Relaxed structures from a DFT study of Si on C's site near the interface of SiO2 on 4H-SiC(1-100)

They can include metastable forms and reference structures, such as a clean host or a free molecule. Learned potentials proposed many of the starting structures, and made any amorphous part.

A periodic cell (C79H4O69Si113, charge +2, net moment 2 μB), relaxed in r2SCAN:
265
Lattice="12.3112 0 0 0 10.0772 0 -0.1149 0.7693 25.09" pbc="T T T"
C 4.591 7.233 0.148
Si 7.584 5.177 0.186
Si 4.467 5.331 0.157
C 7.76 7.075 0.193
C 1.476 7.182 0.228
H 3.036 10.045 0.165
Si 1.441 5.289 0.322
C 10.731 6.958 0.377
Si 10.664 5.07 0.503
Si 6.019 2.798 0.999
C 6.013 4.652 1.025
Si 6.164 7.796 1.046
Si 2.999 2.803 1.102
Si 3.048 7.781 1.131
C 6.192 9.717 1.143
C 9.042 4.476 1.205
C 12.263 4.526 1.222
C 2.997 4.691 1.183
Si 9.216 7.693 1.209
Si 12.276 7.721 1.197
C 9.249 9.574 1.157
C 12.228 9.628 1.193
C 3.049 9.65 1.19
Si 12.217 2.669 1.282
Si 8.877 2.59 1.532
Si 4.603 0.229 2.02
C 1.496 2.08 2.011
C 4.56 2.129 1.97
Si 7.749 0.145 2.058
Si 1.511 0.188 2.052
Si 10.729 0.169 2.133
C 10.661 2.054 2.132
C 6.156 7.148 2.843
Si 6.092 5.25 2.879
C 3.054 7.155 2.913
Si 9.16 5.222 2.97
Si 12.275 5.212 3.002
Si 3.035 5.268 2.953
C 9.217 7.109 2.962
C 12.289 7.107 2.957
Si 1.518 2.717 3.832
Si 4.589 2.739 3.777
C 4.581 4.623 3.798
C 7.624 4.646 3.833
C 10.717 4.594 3.842
Si 7.671 7.749 3.818
Si 1.522 7.756 3.841
Si 4.605 7.773 3.785
C 1.506 9.645 3.82
C 4.608 9.664 3.79
C 7.697 9.655 3.83
Si 10.747 2.706 3.891
Si 7.74 2.784 3.888
C 1.511 4.604 3.851
Si 10.754 7.733 3.866
C 10.745 9.617 3.87
C 6.156 2.1 4.623
Si -0.018 0.191 4.744
Si 3.061 0.199 4.702
Si 6.141 0.206 4.695
C -0.014 2.089 4.724
C 3.065 2.096 4.678
Si 9.22 0.193 4.764
C 9.228 2.087 4.776
Si 1.509 5.238 5.637
Si 4.589 5.247 5.591
Si 10.737 5.236 5.632
Si 7.654 5.259 5.626
C 1.516 7.132 5.612
C 4.604 7.143 5.565
C 7.674 7.149 5.594
C 10.751 7.124 5.624
Si -0.023 2.72 6.51
Si 3.053 2.721 6.473
Si 6.146 2.726 6.455
Si 9.219 2.726 6.546
C 3.058 4.61 6.495
C 6.119 4.609 6.469
C 9.201 4.613 6.501
C 12.273 4.607 6.509
Si -0.024 7.753 6.523
Si 3.065 7.757 6.492
Si 6.136 7.768 6.481
Si 9.215 7.759 6.514
C -0.023 9.642 6.505
C 3.055 9.646 6.473
C 9.221 9.644 6.516
C 6.142 9.656 6.465
C 4.605 2.092 7.307
C 1.512 2.093 7.36
C 7.667 2.095 7.363
C 10.764 2.102 7.416
Si 1.517 10.275 7.388
Si 4.598 10.275 7.356
Si 7.676 10.278 7.386
Si 10.76 10.279 7.418
C 6.148 7.133 8.242
Si 3.058 5.236 8.295
Si 6.122 5.24 8.251
Si 9.211 5.245 8.291
Si 12.267 5.239 8.304
C -0.032 7.131 8.296
C 3.067 7.131 8.269
C 9.215 7.135 8.278
Si 1.497 2.711 9.143
Si 4.603 2.718 9.085
Si 7.664 2.722 9.144
C 7.656 4.609 9.107
C 4.603 9.63 9.119
C 7.683 9.647 9.148
Si 10.761 2.728 9.214
C 1.496 4.6 9.157
C 4.611 4.606 9.171
C 10.732 4.618 9.224
Si 4.626 7.746 9.151
Si 1.521 7.756 9.166
Si 7.678 7.762 9.165
Si 10.736 7.761 9.202
C 1.509 9.642 9.159
C 10.763 9.65 9.185
C 3.064 2.059 9.915
C 6.112 2.082 9.966
C 9.2 2.092 10.031
Si 3.068 10.239 10.019
Si 6.132 10.276 10.006
C -0.005 2.111 10.119
Si -0.015 10.284 10.098
Si 9.22 10.286 10.06
Si 1.49 5.246 10.933
Si 7.649 5.247 10.862
C 1.525 7.137 10.936
C 4.668 7.124 10.931
C 7.683 7.144 10.941
Si 4.651 5.23 10.996
Si 10.724 5.27 11.039
C 10.717 7.162 11.002
Si 3.044 2.709 11.623
Si 6.069 2.685 11.727
Si 9.214 2.695 11.813
C 3.039 4.596 11.755
C 9.125 4.572 11.787
Si 3.116 7.707 11.786
Si -0.022 7.778 11.818
Si 6.175 7.811 11.838
C 3.079 9.578 11.8
C 6.141 9.684 11.768
C 9.222 9.703 11.842
Si -0.008 2.765 11.946
C 6.209 4.558 11.865
C -0.038 4.661 11.938
Si 9.179 7.827 11.885
C -0.013 9.638 11.886
C 4.519 2.096 12.6
C 7.607 2.122 12.641
C 1.617 2.057 12.658
C 10.74 2.094 12.728
Si 1.573 10.229 12.702
Si 4.596 10.283 12.665
Si 7.651 10.334 12.687
Si 10.764 10.297 12.796
O 8.699 4.949 13.158
O 3.289 6.932 13.236
O -0.057 7.122 13.318
Si 7.156 4.452 13.534
Si 2.996 5.341 13.468
O 6.38 7.494 13.462
O 8.973 7.562 13.511
Si 0.088 5.525 13.624
H 10.67 2.483 13.755
O 7.306 2.839 13.893
O 2.126 2.531 13.956
Si 3.77 2.777 14.139
H 4.631 9.821 14.067
O 1.566 5.254 14.207
O 1.724 9.717 14.231
O 7.609 9.716 14.197
O 4.01 4.405 14.338
Si 7.653 8.086 14.339
O 10.813 9.801 14.355
O 11.369 5.12 14.796
O 6.646 5.128 14.871
O 4.198 2.066 15.498
O 2.791 7.727 15.741
Si 1.755 8.982 15.669
O 7.648 7.794 15.93
Si 11.187 9.383 15.879
O 0.231 8.487 15.952
O 11.034 3.093 16.403
Si 11.333 4.686 16.351
Si 6.102 5.149 16.389
O 5.07 6.396 16.464
O 9.953 8.67 16.613
O 11.537 0.601 16.761
Si 3.983 7.514 16.83
O 2.266 10.072 16.771
Si 4.203 2.825 16.928
O 5.497 3.765 16.968
O 2.971 3.865 17.097
O 0.451 4.933 17.116
O 10.125 5.433 17.105
O 4.62 9.012 17.108
Si 8.5 8.335 17.233
O 7.413 5.267 17.279
Si 11.717 2.026 17.405
O 0.947 2.422 17.683
Si 3.581 10.135 17.731
Si 1.535 3.929 17.804
O 4.161 1.56 17.948
Si 8.793 5.531 18.01
O 7.754 9.617 17.954
O 3.248 7.083 18.22
O 8.677 7.138 18.354
O 11.033 2.127 18.867
O 8.87 4.364 19.166
O 3.193 9.573 19.211
O 1.778 4.33 19.356
Si 7.981 10.192 19.477
Si 3.333 7.991 19.555
O 9.559 9.802 19.634
O 7.825 1.775 19.753
O 4.805 7.73 20.176
Si 8.521 3.217 20.273
O 11.684 8.14 20.306
Si 11.275 2.121 20.452
O 2.084 7.574 20.479
O 7 9.302 20.477
Si 10.671 9.357 20.706
Si 1.165 4.335 20.836
O 9.867 2.69 21.03
O 0.146 3.08 21.006
Si 0.598 7.333 21.037
O 11.549 10.696 21.012
O 0.348 5.728 21.066
Si 6.106 8.052 21.064
O 6.964 6.673 21.262
O 7.812 4.139 21.469
O 2.378 4.143 21.936
O 9.719 8.943 21.95
Si 7.801 5.619 22.163
O 9.261 6.367 22.422
O 0.589 7.908 22.549
O 5.505 8.328 22.546
Si 9.395 7.865 23.065
O 2.923 8.965 23.1
Si 2.68 4.52 23.47
Si 1.398 8.771 23.618
Si 4.464 8.933 23.592
Si 10.496 3.374 23.657
O 7.315 5.43 23.725
O 4.011 5.46 23.747
O 0.762 10.312 23.678
O 4.948 10.503 23.72
O 10.474 0.887 23.84
O 7.633 0.96 23.866
O 1.363 5.386 23.922
O 8.037 8.282 23.913
O 10.676 8.054 24.062
H 10.592 5.144 24.198
Si 6.129 1.154 24.53
Si 11.962 0.949 24.579
Si 9.043 1.105 24.628
O 5.889 2.77 24.645
O 2.802 3.269 24.551
O 11.948 2.707 24.745
O 9.211 2.814 24.822

A periodic cell (C79H4O69Si113, charge +3, net moment 1 μB), relaxed in r2SCAN:
265
Lattice="12.3112 0 0 0 10.0772 0 -0.1149 0.7693 25.09" pbc="T T T"
Si 7.622 5.185 0.14
C 4.623 7.204 0.148
Si 4.539 5.287 0.162
C 7.761 7.097 0.212
C 1.506 7.192 0.234
H 3.056 10.039 0.17
Si 10.799 5.238 0.322
Si 1.517 5.307 0.307
C 10.745 7.122 0.389
Si 9.572 2.726 0.735
C 9.175 4.521 1.009
Si 3.052 2.802 1.111
C 6.109 4.571 1.066
Si 3.073 7.765 1.135
Si 6.163 7.768 1.071
Si 0.06 2.724 1.248
Si 6.023 2.725 1.169
C 0.008 4.577 1.169
C 3.057 4.687 1.183
Si 0.001 7.758 1.202
Si 9.2 7.753 1.236
C 3.054 9.636 1.192
C 12.249 9.649 1.2
C 6.176 9.677 1.168
C 9.19 9.683 1.242
Si 4.585 0.202 2.047
C 1.571 2.091 2.025
C 4.548 2.103 2.024
C 10.794 2.079 2.002
Si 7.627 0.135 2.144
Si 1.534 0.199 2.067
Si 10.748 0.19 2.131
O 7.413 1.989 2.193
Si 6.102 5.224 2.886
Si 9.192 5.172 2.884
C 3.057 7.144 2.916
C 6.146 7.118 2.857
C 12.294 7.113 2.946
Si 12.296 5.221 2.969
Si 3.051 5.258 2.957
C 9.201 7.08 2.95
C 7.646 4.552 3.747
Si 1.519 2.716 3.84
Si 4.556 2.721 3.83
Si 10.735 2.715 3.808
C 1.516 4.6 3.837
C 4.587 4.603 3.807
C 10.729 4.587 3.787
Si 1.524 7.749 3.844
Si 4.597 7.75 3.805
Si 7.658 7.712 3.828
C 1.503 9.639 3.821
C 4.593 9.641 3.809
Si 7.622 2.7 3.891
Si 10.749 7.72 3.85
C 7.662 9.626 3.862
C 10.741 9.618 3.854
Si 3.046 0.184 4.724
Si 6.106 0.176 4.743
Si 12.285 0.183 4.742
C 3.039 2.08 4.706
C 6.101 2.072 4.694
C 9.186 2.066 4.655
C 12.267 2.081 4.681
Si 9.209 0.168 4.751
Si 1.506 5.229 5.632
Si 4.583 5.229 5.602
Si 7.659 5.212 5.593
Si 10.733 5.222 5.602
C 1.511 7.121 5.608
C 4.593 7.122 5.574
C 7.662 7.105 5.582
C 10.744 7.111 5.604
Si 3.035 2.707 6.495
Si 6.115 2.704 6.489
Si 9.201 2.703 6.497
Si 12.267 2.708 6.488
C 3.049 4.595 6.495
C 6.119 4.587 6.457
C 9.2 4.586 6.466
C 12.263 4.594 6.486
Si 3.055 7.74 6.503
Si 6.126 7.736 6.492
Si 9.205 7.735 6.503
Si 12.279 7.74 6.517
C 3.042 9.629 6.483
C 6.126 9.624 6.489
C 9.208 9.626 6.5
C 12.277 9.628 6.497
C 4.581 2.073 7.33
C 7.661 2.074 7.346
C 1.485 2.078 7.352
C 10.739 2.083 7.377
Si 1.501 10.261 7.393
Si 4.582 10.255 7.378
Si 7.667 10.257 7.39
Si 10.747 10.261 7.41
Si 6.118 5.222 8.249
C 6.139 7.112 8.246
Si 3.049 5.222 8.299
Si 9.203 5.225 8.275
Si 12.256 5.225 8.293
C 3.057 7.115 8.272
C 9.205 7.117 8.264
C 12.268 7.117 8.286
Si 1.478 2.697 9.141
Si 4.587 2.703 9.1
Si 7.66 2.705 9.138
C 1.483 4.586 9.149
C 7.652 4.59 9.096
C 4.591 9.612 9.129
C 7.676 9.63 9.147
Si 10.743 2.712 9.196
C 4.604 4.591 9.167
C 10.722 4.602 9.205
Si 1.509 7.742 9.167
Si 4.616 7.729 9.159
Si 7.67 7.745 9.165
Si 10.726 7.746 9.196
C 1.496 9.628 9.158
C 10.75 9.635 9.175
C 3.044 2.045 9.915
C 6.106 2.067 9.962
C 9.191 2.076 10.022
Si 3.054 10.225 10.025
Si 6.123 10.261 10.011
C -0.025 2.096 10.106
Si -0.029 10.27 10.097
Si 9.211 10.27 10.061
Si 1.478 5.234 10.93
Si 7.641 5.233 10.857
C 1.513 7.125 10.934
C 4.659 7.11 10.933
C 7.676 7.13 10.938
Si 4.643 5.218 10.998
Si 10.714 5.256 11.03
C 10.706 7.149 10.994
Si 3.03 2.697 11.624
Si 6.061 2.674 11.728
C 3.028 4.585 11.749
Si 9.205 2.683 11.807
C 9.117 4.559 11.777
Si 3.104 7.696 11.787
Si -0.035 7.766 11.817
Si 6.168 7.798 11.841
C 3.068 9.566 11.8
C 6.133 9.671 11.769
C 9.215 9.691 11.842
Si -0.022 2.755 11.941
C 6.202 4.547 11.862
C -0.05 4.649 11.929
Si 9.17 7.814 11.887
C -0.026 9.627 11.883
C 4.509 2.085 12.594
C 7.599 2.112 12.638
C 1.605 2.046 12.655
C 10.729 2.085 12.722
Si 1.561 10.218 12.7
Si 4.586 10.272 12.666
Si 7.643 10.325 12.687
Si 10.756 10.29 12.8
O 8.694 4.943 13.146
O 3.277 6.922 13.236
O 12.237 7.109 13.315
Si 7.153 4.448 13.538
Si 2.985 5.331 13.466
O 6.374 7.484 13.463
O 8.965 7.555 13.514
Si 0.075 5.511 13.621
H 10.657 2.477 13.747
O 7.302 2.833 13.889
O 2.117 2.521 13.953
Si 3.763 2.768 14.136
H 4.62 9.81 14.068
O 1.554 5.241 14.2
O 1.714 9.702 14.224
O 7.601 9.711 14.197
O 4.005 4.396 14.329
Si 7.644 8.081 14.344
O 10.815 9.818 14.365
O 11.361 5.098 14.793
O 6.656 5.125 14.881
O 4.201 2.063 15.494
Si 1.75 8.986 15.671
O 2.783 7.728 15.75
O 7.632 7.804 15.938
Si 11.178 9.4 15.892
O 0.224 8.509 15.969
O 11.002 3.109 16.442
Si 11.322 4.697 16.357
Si 6.106 5.154 16.399
O 5.068 6.398 16.475
O 9.942 8.672 16.604
O 11.497 0.611 16.802
Si 3.977 7.514 16.839
O 2.268 10.091 16.753
Si 4.202 2.828 16.922
O 5.494 3.769 16.968
O 2.961 3.86 17.08
O 0.444 4.937 17.119
O 10.123 5.474 17.093
O 4.611 9.013 17.12
Si 8.491 8.357 17.233
O 7.412 5.264 17.304
Si 11.694 2.041 17.433
O 0.929 2.426 17.695
Si 3.573 10.147 17.723
Si 1.531 3.929 17.796
O 4.161 1.568 17.947
Si 8.799 5.559 18.011
O 7.768 9.658 17.952
O 3.235 7.088 18.231
O 8.663 7.164 18.359
O 11.032 2.165 18.913
O 8.924 4.402 19.179
O 3.159 9.595 19.201
O 1.792 4.326 19.351
Si 3.316 8.018 19.549
Si 8.013 10.234 19.47
O 9.587 9.814 19.616
O 7.909 1.819 19.788
O 4.798 7.783 20.163
Si 8.582 3.273 20.302
O 11.662 8.151 20.39
Si 11.304 2.158 20.489
O 2.076 7.609 20.497
O 7.009 9.361 20.468
Si 10.664 9.397 20.728
Si 1.214 4.339 20.84
Si 6.108 8.105 21.029
O 11.549 0.652 21.051
O 9.93 2.783 21.119
O 0.204 3.077 21.055
O 0.379 5.721 21.078
Si 0.6 7.331 21.063
O 6.973 6.73 21.219
O 7.864 4.213 21.478
O 2.442 4.143 21.931
O 9.668 9.086 21.976
Si 7.814 5.703 22.139
O 9.242 6.503 22.452
O 5.514 8.366 22.523
O 0.608 7.854 22.599
Si 9.345 8.007 23.088
O 2.943 9.005 23.128
Si 2.761 4.507 23.463
Si 1.419 8.758 23.624
Si 4.493 8.944 23.593
O 0.725 10.282 23.644
Si 10.866 3.32 23.704
O 4.099 5.431 23.749
O 7.272 5.492 23.683
O 4.99 10.523 23.744
O 7.685 1.072 23.9
O 1.453 5.386 23.918
O 7.964 8.344 23.934
O 10.488 1.332 23.955
H 10.863 5.688 23.971
O 10.607 8.333 24.099
Si 12.05 0.984 24.609
Si 6.17 1.143 24.572
O 2.889 3.262 24.559
O -0.024 2.718 24.693
Si 8.991 1.367 24.799
O 6.047 2.763 24.82

A periodic cell (C79H4O69Si113, charge +2), relaxed in r2SCAN:
265
Lattice="12.3112 0 0 0 10.0772 0 -0.1149 0.7693 25.09" pbc="T T T"
O 8.879 2.108 0.049
C 4.567 7.11 0.118
Si 7.623 5.123 0.234
C 7.718 7.046 0.181
C 1.451 7.186 0.234
H 2.987 10.006 0.151
Si 4.55 5.209 0.287
Si 10.76 5.164 0.347
Si 1.492 5.312 0.318
C 10.708 7.069 0.379
Si 6.114 7.718 1.033
C 6.121 4.473 1.111
C 9.163 4.584 1.145
Si 3.015 7.741 1.124
C 6.066 9.611 1.082
Si 6.1 2.515 1.225
Si 2.982 2.748 1.153
Si 12.296 2.666 1.17
C 0.004 4.552 1.162
C 3.034 4.642 1.19
Si 9.174 7.772 1.215
Si 12.254 7.778 1.195
C 2.993 9.606 1.174
C 9.116 9.698 1.2
C 12.186 9.654 1.186
Si 9.174 2.774 1.543
Si 1.46 0.189 2.047
Si 4.518 0.164 2.021
Si 7.514 0.196 2.026
C 1.511 2.082 2.05
C 4.5 2.059 1.993
Si 10.697 0.205 2.122
C 10.792 2.089 2.114
C 6.146 7.119 2.834
Si 6.14 5.214 2.925
Si 9.202 5.282 2.942
C 3.052 7.134 2.906
C 12.285 7.12 2.943
Si -0.01 5.221 2.955
Si 3.055 5.25 2.968
C 9.213 7.159 2.957
Si 1.537 2.714 3.838
Si 4.6 2.714 3.796
Si 7.86 2.78 3.767
C 1.525 4.604 3.841
C 4.601 4.603 3.802
C 10.748 4.613 3.814
C 7.683 4.655 3.82
Si 1.514 7.756 3.833
Si 4.598 7.753 3.787
Si 7.663 7.772 3.803
C 1.499 9.642 3.818
C 4.593 9.64 3.791
C 7.65 9.694 3.801
Si 10.805 2.72 3.882
Si 10.759 7.761 3.855
C 10.737 9.642 3.86
C 6.207 2.114 4.581
Si -0.021 0.2 4.74
Si 3.05 0.192 4.704
Si 6.126 0.222 4.694
Si 9.213 0.214 4.738
C 0.016 2.096 4.738
C 3.079 2.089 4.695
C 9.278 2.101 4.767
Si 1.52 5.241 5.629
Si 4.603 5.24 5.595
Si 10.756 5.249 5.613
Si 7.681 5.265 5.607
C 1.521 7.134 5.605
C 4.607 7.136 5.563
C 10.757 7.137 5.612
C 7.676 7.163 5.577
Si 6.176 2.731 6.422
Si -0.008 2.725 6.513
Si 3.067 2.72 6.477
Si 9.242 2.732 6.527
C -0.026 4.613 6.502
C 3.068 4.61 6.491
C 6.143 4.615 6.455
C 9.224 4.623 6.489
Si -0.019 7.76 6.515
Si 3.067 7.756 6.488
Si 6.14 7.774 6.472
Si 9.22 7.771 6.498
C -0.02 9.647 6.501
C 3.057 9.645 6.473
C 6.139 9.664 6.459
C 9.218 9.655 6.494
C 4.629 2.099 7.293
C 7.686 2.102 7.347
C 1.525 2.095 7.364
C 10.777 2.109 7.416
Si 1.52 10.278 7.385
Si 4.603 10.281 7.352
Si 7.681 10.287 7.373
Si 10.761 10.288 7.406
Si 6.138 5.243 8.238
C 6.156 7.138 8.232
Si -0.034 5.244 8.297
Si 3.069 5.238 8.289
Si 9.226 5.251 8.278
C -0.025 7.136 8.29
C 3.074 7.133 8.265
C 9.223 7.143 8.265
Si 1.508 2.714 9.141
Si 4.62 2.722 9.072
Si 7.678 2.727 9.13
C 7.671 4.614 9.097
Si 4.634 7.75 9.142
C 4.61 9.635 9.113
C 7.691 9.653 9.138
Si 10.771 2.732 9.208
C 1.506 4.603 9.151
C 4.625 4.61 9.16
C 10.743 4.623 9.218
Si 1.527 7.759 9.162
Si 7.687 7.768 9.153
Si 10.743 7.767 9.192
C 1.516 9.645 9.156
C 10.767 9.655 9.175
C 3.079 2.063 9.906
C 6.126 2.087 9.957
C 9.21 2.097 10.025
Si 3.076 10.243 10.012
Si 6.141 10.28 9.998
C 0.005 2.113 10.116
Si -0.01 10.286 10.091
Si 9.227 10.291 10.052
Si 1.5 5.249 10.926
Si 7.66 5.251 10.853
C 1.532 7.139 10.934
C 4.677 7.127 10.921
C 7.692 7.149 10.931
Si 4.663 5.233 10.985
Si 10.733 5.274 11.032
C 10.725 7.166 10.994
Si 3.057 2.712 11.614
Si 6.081 2.689 11.718
C 3.052 4.599 11.746
Si 9.222 2.7 11.806
C 9.134 4.577 11.783
Si 3.125 7.71 11.778
Si -0.017 7.777 11.816
Si 6.184 7.814 11.827
C 3.088 9.581 11.793
C 6.15 9.687 11.761
C 9.23 9.707 11.836
Si 0.002 2.767 11.938
C 6.22 4.563 11.858
C -0.028 4.662 11.93
Si 9.187 7.831 11.875
C -0.007 9.639 11.882
C 1.628 2.06 12.649
C 4.531 2.099 12.593
C 7.616 2.126 12.637
C 10.749 2.099 12.722
Si 1.581 10.233 12.689
Si 4.605 10.286 12.656
Si 7.659 10.338 12.68
Si 10.771 10.302 12.791
O 8.706 4.955 13.155
O 3.305 6.934 13.229
O -0.06 7.114 13.316
Si 7.162 4.458 13.529
Si 3.01 5.343 13.458
O 6.388 7.494 13.452
O 8.983 7.566 13.504
Si 0.1 5.516 13.617
H 10.678 2.487 13.748
O 2.137 2.531 13.949
O 7.313 2.845 13.889
Si 3.781 2.778 14.13
H 4.639 9.824 14.059
O 1.581 5.259 14.199
O 1.727 9.72 14.219
O 7.615 9.718 14.191
O 4.021 4.405 14.333
Si 7.66 8.087 14.328
O 10.821 9.819 14.356
O 11.397 5.077 14.793
O 6.651 5.13 14.872
O 4.207 2.064 15.491
O 2.796 7.732 15.725
Si 1.757 8.987 15.655
O 7.65 7.79 15.921
O 0.234 8.499 15.949
Si 11.19 9.394 15.878
Si 11.345 4.679 16.356
Si 6.105 5.145 16.388
O 11.017 3.095 16.468
O 5.068 6.389 16.482
O 9.954 8.671 16.601
O 11.529 0.602 16.783
Si 3.972 7.507 16.826
O 2.271 10.08 16.754
Si 4.206 2.818 16.922
O 5.497 3.762 16.969
O 2.968 3.849 17.095
O 0.457 4.926 17.133
O 10.134 5.464 17.068
O 4.613 8.999 17.123
Si 8.504 8.333 17.22
O 7.417 5.253 17.285
Si 11.706 2.017 17.455
O 0.939 2.416 17.719
Si 3.574 10.133 17.726
Si 1.54 3.918 17.817
O 4.167 1.553 17.945
O 7.753 9.615 17.943
Si 8.81 5.532 17.985
O 3.2 7.08 18.202
O 8.678 7.136 18.344
O 11.038 2.087 18.927
O 8.931 4.356 19.134
O 3.159 9.574 19.203
O 1.808 4.321 19.369
Si 3.295 7.99 19.533
Si 8.003 10.185 19.461
O 9.572 9.764 19.605
O 7.893 1.771 19.751
O 4.792 7.729 20.113
Si 8.609 3.209 20.25
O 11.665 8.095 20.338
Si 11.288 2.098 20.52
O 2.075 7.571 20.495
O 6.985 9.314 20.462
Si 10.65 9.322 20.714
Si 1.187 4.291 20.845
O 0.207 3.02 21.018
Si 6.077 8.062 21.011
O 9.916 2.747 21.089
O 0.389 5.687 21.101
Si 0.593 7.303 21.068
O 11.514 10.657 21.061
O 6.944 6.674 21.207
O 7.852 4.166 21.407
O 2.425 4.064 21.945
O 9.624 8.898 21.898
Si 7.787 5.627 22.09
O 5.439 8.252 22.497
O 9.133 6.379 22.588
O 0.561 7.871 22.578
Si 9.313 7.933 23.108
O 2.873 8.956 23.115
Si 5.654 3.971 23.17
Si 2.68 4.374 23.489
O 7.046 5.256 23.648
Si 1.333 8.79 23.635
Si 4.418 8.861 23.564
O 4.927 10.442 23.649
O 0.669 10.297 23.675
O 7.598 1.009 23.841
O 4.294 5.069 23.831
O 10.396 1.062 23.939
O 1.616 5.507 23.884
O 7.919 8.307 23.909
H 10.725 5.511 24.032
O 10.593 8.206 24.064
Si 6.105 1.053 24.485
Si 11.928 1.078 24.569
O 5.801 2.794 24.594
O 2.77 3.178 24.588
Si 8.981 1.308 24.69
O -0.089 2.691 24.769
